DFT results

Task: estimate the PBEsol on HSE06 geometries result for the Nb_Zr–Hf_Zr complex in monoclinic zirconia (charge -1, spin 1, about C1 symmetry, nucleus: O with 2 Zr at 2.14 to 2.23 Å, 1 Hf at 2.19 Å and 1 Nb at 2.23 Å, 2.23 Å from the atom with the most spin).
Answer: isotropic part of the ¹⁷O hyperfine tensor 1.99 MHz, electron–nuclear dipolar coupling constant T for ¹⁷O (A∥ = A_iso + 2T) -1.76 MHz, eQV_zz/h at the ¹⁷O nucleus -0.92 MHz and ∫(ρ↑ − ρ↓) dV over the atom's Voronoi cell 0.063 electrons

Task: estimate the PBEsol on HSE06 geometries result for Co_Ge in argutite (germanium dioxide) (charge 0, spin 1/2, about D2h symmetry, nucleus: O with 3 Ge at 1.87 to 1.94 Å, 4.3 Å from the atom with the most spin, mean of 2 alike).
Answer: isotropic part of the ¹⁷O hyperfine tensor 0.37 MHz, electron–nuclear dipolar coupling constant T for ¹⁷O (A∥ = A_iso + 2T) 0.39 MHz, eQV_zz/h at the ¹⁷O nucleus 8.00 MHz and ∫(ρ↑ − ρ↓) dV over the atom's Voronoi cell -0.001 electrons

Task: estimate the r²SCAN on HSE06 geometries result for the N_O–Al_Hf complex in HfO₂ (hafnium oxide) in Pca2₁ (charge +1, spin 1/2, on the O site with 3 Hf at a mean 2.10 Å, about C1 symmetry, nucleus: O with 3 Hf at 2.03 to 2.13 Å, 2.59 Å from the atom with the most spin) (remark: the electron may be partly the host's own; in a test radical the isotropic part was over 25% off the all-electron value).
Answer: isotropic part of the ¹⁷O hyperfine tensor -11.8 MHz and electron–nuclear dipolar coupling constant T for ¹⁷O (A∥ = A_iso + 2T) -5.97 MHz

Q: What does DFT-HSE06 give for the Hᵢ–La_Al complex in α-alumina in R-3c (charge 0, spin 1/2, about C1 symmetry, nucleus: O with 3 Al at 1.82 to 1.94 Å, 1 H at 1.97 Å and 1 La at 2.15 Å, 1.97 Å from the atom with the most spin) (remark: this charge is never the stable one)?
A: The isotropic part of the ¹⁷O hyperfine tensor is -50.8 MHz, the electron–nuclear dipolar coupling constant T for ¹⁷O (A∥ = A_iso + 2T) is -8.59 MHz, the eQV_zz/h at the ¹⁷O nucleus is 3.76 MHz, the nuclear quadrupole coupling asymmetry η is 0.58, the ∫(ρ↑ − ρ↓) dV over the atom's Voronoi cell is 0.049 electrons and the net s-electron spin within the atom's projector augmented-wave sphere is 0.006 electrons.

Task: estimate the DD-PBE0 on HSE06 geometries result for S_O in ordered Hf₀.₅Zr₀.₅O₂ in Pc (polar orthorhombic phase, Hf and Zr in alternate (001) planes, charge +3, spin 1/2, on the O site with 2 Hf and 1 Zr at a mean 2.11 Å, about C1 symmetry, nucleus: O with 2 Hf at 2.01 to 2.14 Å and 2 Zr at 2.23 to 2.33 Å, 4.15 Å from the atom with the most spin) (remark: this charge is never the stable one).
Answer: isotropic part of the ¹⁷O hyperfine tensor -4.16 MHz, electron–nuclear dipolar coupling constant T for ¹⁷O (A∥ = A_iso + 2T) -3.03 MHz, eQV_zz/h at the ¹⁷O nucleus -1.48 MHz and ∫(ρ↑ − ρ↓) dV over the atom's Voronoi cell 0.017 electrons

Q: What does r²SCAN on HSE06 geometries give for the Zn_Ga–F_O complex in β-gallium oxide (charge +1, spin 1/2, on the Ga site with 4 O at a mean 1.84 Å and the O site with 3 Ga at a mean 1.91 Å, about C1 symmetry, nucleus: O with 2 Ga at 1.90 to 2.03 Å and 1 Zn at 1.96 Å, with the most spin) (remark: in a test radical the isotropic part was over 25% off the all-electron value)?
A: The isotropic part of the ¹⁷O hyperfine tensor is -95.2 MHz and the electron–nuclear dipolar coupling constant T for ¹⁷O (A∥ = A_iso + 2T) is -93.4 MHz.

Task: estimate the DD-PBE0 on HSE06 geometries result for the Vac_Mg–Al_Mg complex in B1 magnesium oxide (charge 0, spin 1/2, about Cs symmetry, nucleus: O with 5 Mg at 2.00 to 2.07 Å, 3.05 Å from the atom with the most spin, mean of 2 alike) (remark: HSE06, which gave the structure, may spread the hole too far; its structure isn't quite that of the measured centre).
Answer: isotropic part of the ¹⁷O hyperfine tensor -3.62 MHz, electron–nuclear dipolar coupling constant T for ¹⁷O (A∥ = A_iso + 2T) -4.25 MHz, eQV_zz/h at the ¹⁷O nucleus 1.13 MHz and ∫(ρ↑ − ρ↓) dV over the atom's Voronoi cell 0.023 electrons

Q: What does DFT-HSE06 give for Ru_Ti in rutile titanium dioxide in P4₂/mnm (charge +1, spin 3/2, about D2h symmetry, nucleus: O with 3 Ti at 1.95 to 1.96 Å, 4.09 Å from the atom with the most spin, mean of 8 alike)?
A: The isotropic part of the ¹⁷O hyperfine tensor is -0.16 MHz, the electron–nuclear dipolar coupling constant T for ¹⁷O (A∥ = A_iso + 2T) is -0.26 MHz, the eQV_zz/h at the ¹⁷O nucleus is 1.68 MHz, the nuclear quadrupole coupling asymmetry η is 0.89, the ∫(ρ↑ − ρ↓) dV over the atom's Voronoi cell is 0.002 electrons and the Np↑ − Np↓ in the atom's PAW sphere is 0.002 electrons.

Task: estimate the PBEsol on HSE06 geometries result for Mn_La in hexagonal lanthanum oxide (charge +2, spin 1, about C3v symmetry, nucleus: O with 6 La at 2.46 to 2.86 Å, 5.83 Å from the atom with the most spin, mean of 3 alike).
Answer: isotropic part of the ¹⁷O hyperfine tensor -0.58 MHz, electron–nuclear dipolar coupling constant T for ¹⁷O (A∥ = A_iso + 2T) -0.32 MHz, eQV_zz/h at the ¹⁷O nucleus 0.67 MHz and ∫(ρ↑ − ρ↓) dV over the atom's Voronoi cell 0.004 electrons